Calculated properties

formula & system & theory & remark & Sr–O distance for the scissile bond (attacked to departing atom) [Å] & Sr–F_mol distance at the attacked Sr [Å] & distance d(F–H) between the molecule's F and the H being transferred [Å] & interatomic distance between the departing O and the migrating H [Å] \\
\hline
amorphous SrTiO3 & reaction Sr-O + HF → Sr-F + H-O of one molecule with one Sr-O bond, at one 2.59 Å bond picked as typical, with the attacked Sr bonded to 7 O, and the leaving O to 1 Ti and 3 Sr at angles of 106°, 110° and 118° to the bond, in the product & r²SCAN+rVV10 & a learned potential made the glass; other bonds change too; the molecule falls apart with no barrier; the attacked bond doesn't fully break & 2.77 & 2.53 & 3.48 & 1.01 \\